Calculated properties

vdW-DF-cx gives molybdenum trioxide-II a D_calc of 4.62 g/cm^3. Experiment gives MoO3 (molybdite, orthorhombic, Pnma) a density of 4.692 g/cm³ (294 K).
r2SCAN+rVV10 gives Cu2Al3 (P-3m1, No. 164) a calculated energy band gap of 0.0 eV.
r2SCAN gives Rh3Te4 (C2/m, No. 12) a current spin polarization P (majority minus minority) of 0.0 %.
r2SCAN gives Ti2ZnB2 (P4/mbm) a calculated energy band gap of 0.0 eV.
r2SCAN gives Hf3Pt4Sb4 (P-43m, No. 215) a total magnetic moment per atom of 0.0 μB per atom.
r2SCAN+rVV10 gives SrPbI4 (Pmc21, No. 26) a total (electronic + ionic) dielectric constant of 24.
a calculation of the electrons' pair interaction (RPA screening on LDA's bands, with Morel-Anderson retardation) predicts that rock-salt scandium monosulfide (Fm-3m, No. 225) has a μ* (ħω_ph = 25 meV) of 0.10.
r2SCAN+rVV10 predicts that Cd3AsI3 (Pm) has a D_calc of 5.13 g/cm^3, a formation energy ΔE_cp relative to the most competing phases of 15 meV atom⁻¹ and an atomisation energy per atom of 2.13 eV atom⁻¹.